Simulation summary

According to HSE06, Co8BC3 (space group C2/m, No. 12) (remark: doubtful: the cell and its end members may not have kept one structure) has a mixing energy relative to Co2C and Co2B in the Pnnm structure of -141.1 meV atom⁻¹.